Calculated properties

Task: estimate the RPBE result for the Ta2Be3 (0001) surface [P-3m1] (slab: large).
Answer: RPBE-calculated hydrogen adsorption energy ΔE_H* -0.826 eV, CO adsorption energy (RPBE) -2.29 eV and DFT-RPBE adsorption energy of atomic hydrogen minus that of CO 1.47 eV

Q: What does RPBE give for the Hf4BN2 (0001) surface [R-3m] (slab: large)?
A: The RPBE-calculated hydrogen adsorption energy ΔE_H* is -1.23 eV.

Q: What does RPBE give for the CdZn2Se3 (100) surface [Imm2] (remark: relaxed again to a volume 9% larger than its try's)?
A: The RPBE-calculated hydrogen adsorption energy ΔE_H* is 1.45 eV.

Q: What does RPBE give for Li3Tl [Fm-3m]?
A: The RPBE-calculated hydrogen adsorption energy ΔE_H* is -0.537 eV, the CO adsorption energy (RPBE) is -0.53 eV and the DFT-RPBE adsorption energy of atomic hydrogen minus that of CO is 0.00 eV.

Q: What does RPBE give for the LaNi5Si2 (103) surface [Immm]?
A: The RPBE-calculated hydrogen adsorption energy ΔE_H* is -0.492 eV, the CO adsorption energy (RPBE) is -1.59 eV and the DFT-RPBE adsorption energy of atomic hydrogen minus that of CO is 1.10 eV.

Q: What does RPBE give for the NaNi5Ge3 (001) surface [Cmcm]?
A: The RPBE-calculated hydrogen adsorption energy ΔE_H* is -0.56 eV, the RPBE-calculated sulfur adsorption energy ΔE_S* is -1.92 eV and the DFT-RPBE ΔΔE_ads(H − S) is 1.36 eV.

Task: estimate the RPBE result for the (111) surface of WMnB2 [Amm2].
Answer: RPBE-calculated hydrogen adsorption energy ΔE_H* -0.38 eV, RPBE-calculated chlorine adsorption energy ΔE_Cl* -1.19 eV and DFT-RPBE ΔΔE_ads(H − Cl) 0.81 eV

Task: estimate the RPBE result for the (131) surface of CaMg4Zn2 [Cmmm].
Answer: RPBE-calculated hydrogen adsorption energy ΔE_H* -0.15 eV

Q: What does RPBE give for the Zr6ZnO (121) surface [P-1]?
A: The RPBE-calculated hydrogen adsorption energy ΔE_H* is -1.15 eV.

Q: What does RPBE give for the A15 Mo3Sn (100) surface?
A: The RPBE-calculated hydrogen adsorption energy ΔE_H* is -0.73 eV, the OH adsorption energy (RPBE) is -0.987 eV and the DFT-RPBE adsorption energy of atomic hydrogen minus that of OH is 0.26 eV.

Task: estimate the RPBE result for the YPt4In4 (0001) surface [P63/mmc].
Answer: RPBE-calculated hydrogen adsorption energy ΔE_H* -0.01 eV, CO adsorption energy (RPBE) -0.607 eV and DFT-RPBE adsorption energy of atomic hydrogen minus that of CO 0.60 eV

Q: What does RPBE give for the TiIn (101) surface [P4/mmm]?
A: The RPBE-calculated hydrogen adsorption energy ΔE_H* is -0.60 eV, the OH adsorption energy (RPBE) is -1.22 eV and the DFT-RPBE adsorption energy of atomic hydrogen minus that of OH is 0.62 eV.

Task: estimate the RPBE result for the (10-1) surface of In3BiTe [P21/m] (remark: relaxed again to a c axis 8% longer than its try's).
Answer: RPBE-calculated hydrogen adsorption energy ΔE_H* 0.83 eV

Q: What does RPBE give for the (11-21) surface of Zr3Cu4Si2 [P-62m]?
A: The RPBE-calculated hydrogen adsorption energy ΔE_H* is -0.83 eV.

Task: estimate the RPBE result for the (010) surface of ZrFe6Al6 [Immm].
Answer: RPBE-calculated hydrogen adsorption energy ΔE_H* -0.67 eV

Task: estimate the RPBE result for the L11 PtCu (01-12) surface (slab: large).
Answer: RPBE-calculated hydrogen adsorption energy ΔE_H* -0.48 eV

Task: estimate the RPBE result for the (001) surface plane of molybdenum ditelluride (MoTe2) [P21/m].
Answer: RPBE-calculated hydrogen adsorption energy ΔE_H* 0.75 eV

Q: What does RPBE give for the anti-NiAs-type rhodium monoboride (10-12) surface?
A: The RPBE-calculated hydrogen adsorption energy ΔE_H* is -0.36 eV, the OH adsorption energy (RPBE) is -0.82 eV and the DFT-RPBE adsorption energy of atomic hydrogen minus that of OH is 0.46 eV.

Task: estimate the RPBE result for the Ca2Ni12As7 (10-10) surface [P-6].
Answer: RPBE-calculated hydrogen adsorption energy ΔE_H* -0.43 eV, CH3 adsorption energy (RPBE) 0.72 eV and DFT-RPBE adsorption energy of atomic hydrogen minus that of CH3 -1.15 eV

Task: estimate the RPBE result for the Zr5Hg3 (001) surface [P4/mmm].
Answer: RPBE-calculated hydrogen adsorption energy ΔE_H* -0.558 eV

Q: What does RPBE give for the ZrNi2Zn3 (011) surface [Imm2] (slab: large)?
A: The RPBE-calculated hydrogen adsorption energy ΔE_H* is -0.52 eV, the CO adsorption energy (RPBE) is -1.296 eV and the DFT-RPBE adsorption energy of atomic hydrogen minus that of CO is 0.77 eV.

Task: estimate the RPBE result for the Ca3YTe4 (01-18) surface [R-3m] (slab: large).
Answer: RPBE-calculated hydrogen adsorption energy ΔE_H* 0.06 eV

Task: estimate the RPBE result for the (101) surface of NdPd2Ge [Pnma].
Answer: RPBE-calculated hydrogen adsorption energy ΔE_H* -0.32 eV

Q: What does RPBE give for the 1T-germanium ditelluride (11-21) surface?
A: The RPBE-calculated hydrogen adsorption energy ΔE_H* is 0.20 eV.